Simulation summary

- 6H-zinc(II) selenide (space group P63mc, hexagonal), temp. 300 K: r2SCAN single-grain lattice thermal conductivity κl (a axis, 100 nm grain) 7.3 W/m-K, phonon thermal conductivity in the b direction inside one 100 nm grain 7.3 W/m-K, c-axis lattice thermal conductivity of a single 100 nm grain 5.2 W/m-K
- NASICON-type magnesium titanium phosphate, electrons in the conduction band: r2SCAN+SOC (remark: The electrons are so heavy that they may hop rather than move in bands, which the calculation assumes) Seebeck coefficient α for a doping density of 1e+18/cm³ at 900 K -845 uV/K, Seebeck coefficient α for a doping density of 1e+19/cm³ at 900 K -647 uV/K, Seebeck coefficient α for a doping density of 1e+20/cm³ at 900 K -448 uV/K, Seebeck coefficient α for a doping density of 1e+21/cm³ at 900 K -250 uV/K